HfS3Se5Zr3 (space group P3m1) by MACE-MPA-0+D3(BJ) (machine-learned potential) -> formation energy from the elements -1.5 eV/atom
Hg5Se4Te (space group R3m), with the lattice vectors of Cd5Se4Te by PET-OMat-S (machine-learned potential) (remark: without LO-TO splitting) -> maximum zone-center phonon frequency (no LO-TO splitting) 169 cm-1
Mo2PtNi (space group P4/mmm) by r2SCAN meta-GGA -> formation energy from the elements -0.1 eV/atom
Ag2AlInS3Se (space group P1) by DFT (PBEsol) -> conduction-band effective mass 0.13 m_e
LuOBr (space group P4/nmm) by DSH -> calculated minimum direct band gap 6.621 eV
Hf2SSe2Te (space group P3m1) by rVV10 -> formation energy from the elements -1.2 eV/atom
BaLaNO (space group R3m), +1.5% (10-10) biaxial strain, out-of-plane dimension fixed by HSE06 hybrid DFT -> calculated band gap 2.1 eV
Cu3Sc2Zr (space group P4/mmm) by DFT-LDA -> V/N 16 Å3/atom
BiF4In (space group C2/c), with the lattice vectors of LuInF4 by HSE03+SOC -> calculated band gap 2.0 eV
BiBrCaMg (space group R-3m) by DFT-LDA (remark: doubtful: it relaxed to a cell whose proportions differ from the given one's by over 8%) -> formation energy from the elements -1.2 eV/atom
NiCuZnAl (space group P4mm), on the lattice of PdCuZnAl by r2SCAN meta-GGA -> electrical resistivity at 300 K 9 μΩ·cm
Cs2H6IrK (space group Fm-3m) by DD-RSH-CAM -> calculated minimum direct band gap 5.835 eV
GeSiSn2 (space group I212121) by HSE06 hybrid DFT (remark: doubtful: it includes the strain energy of another functional's geometry) -> formation energy from the elements 0.1 eV/atom
CaLaNi2Si4 (space group Amm2), +3% biaxial strain in the (100) plane, other dimensions held by TM -> average DOS within approximately ±0.2 eV of the Fermi level 0.440 states/eV per atom
HgMgS2 (space group R-3m) by DFT (PBEsol) -> lowest zone-centre optic mode frequency (negative when imaginary) 84.31 cm-1, ⟨ε_∞⟩ 6.051, directionally averaged long-wavelength refractive index 2.460
HfPd6Zn (space group P4/mmm) by DFT-LDA -> V/N 14 Å3/atom